When Cs2SO4 (space group Pnma) is calculated with r2SCANh, the highest zone-center phonon frequency with LO-TO splitting is 1175 1/cm. We ran HSE06 on zinc-blende ZnS and found that its highest zone-center phonon frequency with LO-TO splitting is 345 1/cm and its ωLO(q → 0) is 345 1/cm. In experiments on it, the zone-centre LO phonon is 351 cm⁻¹ (zincblende, Raman).